DFT results

r2SCAN predicts that the CsCl-type IrAl(110) / 4 atomic planes of rock-salt TiN(001) / CsCl-type IrAl(110) junction (listed from the bottom up, matched at 7:10:7 surface cells, strained by up to 0.6%, each crystal's close-packed rows turned from the last one's by 9° then 9°) (remark: an idealized interface) has an interlayer spacing at the bottom IrAl/TiN interface of 2.56 angstrom, a minimum Al-N distance at the interface between the lower IrAl and the TiN of 2.17 angstrom, a minimum Al-Ti distance at the interface between the lower IrAl and the TiN of 2.89 angstrom, a minimum Ir-N distance at the interface between the lower IrAl and the TiN of 2.28 angstrom and a minimum Ir-Ti distance at the interface between the lower IrAl and the TiN of 2.45 angstrom.